Calculated properties

According to LAK on r2SCAN geometries, an O atom (bonded to 1 In, 1 Ga and 2 Zn; 3.01 Å from the defect) at an O vacancy (charge 0; the missing O was bonded to 1 In and 2 Ga; nearest metals Ga at 1.6 Å, Ga at 1.8 Å, In at 2.3 Å, Zn at 2.9 Å and Zn at 3.0 Å) in InGaZnO$_{4}$ (amorphous) (remark: such values missed their lab check; a learned potential made the glass) has a ¹⁷O QCC (C_Q) of -1.40 MHz.